Calculated properties

Compound, Space group, Functional, Elastic shear modulus [GPa], Young's modulus (Y) [GPa], Poisson's ratio, ρ_calc [g/cm³], Inverse volume compressibility [GPa], Universal anisotropy index (5G_V/GR + KV/KR − 6)
AgBiO2, "P2_1/m, #11", r2SCAN+rVV10, 16.9, 45.9, 0.36, 8.34, 51.2, 5.0
Y2NiIrZn, "Imm2, #44", DFT (r2SCAN), 35.3, 95.8, 0.36, 8.56, 111, 0.69
TiTa3W4, "Immm, #71", DFT (r2SCAN), 76.0, 206, 0.36, 16.6, 238, 0.05
cobalt(III) phosphate (CoPO4), "Pna2_1, #33", r2SCAN+U, 13.8, 31.9, 0.15, 2.90, 15.0, 1.4